Simulation summary

HfGeTe (P4/nmm) was studied in r2SCAN meta-GGA, where its E_form equals -0.73 eV atom⁻¹.